Simulation summary

C4H10CaN2O5 (P-1, #2) by HSE06 → ε_inf 2.48, refractive index 1.58, Δn 0.101, sub-bandgap reflectance 0.050, electronic part of the polarisability (αel) 14.5 Å³ per formula unit
HfGe (hafnium germanide) (Fm-3m, #225) by r2SCAN → Hf root mean square displacement (1D RMSD) at 298 K 0.071 Å, Ge root mean square displacement (1D RMSD) at 298 K 0.069 Å
SrCo2V2O8 (strontium cobalt vanadate) (I4_1cd, #110) by r2SCAN+U → Sr root mean square displacement (1D RMSD) at 0 K 0.046 Å, Co root mean square displacement (1D RMSD) at 0 K 0.041 Å, V root mean square displacement (1D RMSD) at 0 K 0.038 Å, O root mean square displacement (1D RMSD) at 0 K 0.060 Å
CaTeO4 (calcium tellurate) (Pbcn, #60), at 300 K by r2SCAN → frequency at which the normalised accumulated lattice thermal conductivity for 100 nm crystallites reaches 50% 70 cm^-1, frequency at which the normalised accumulated lattice thermal conductivity for 100 nm crystallites reaches 90% 224 cm^-1